| formula | system | method | shortest bond length between an Al atom of the adsorbate and an O atom of the surface [Å] | largest change in Al–C bond distance upon adsorption [Å] |
|---|---|---|---|---|
| AlEt3 adsorbed on hydroxylated α-Al2O3(0001), with 15.3 bridging OH per nm² | molecular adsorption, coverage 0.73 nm⁻² | r2SCAN+rVV10 | 1.94 | 0.051 |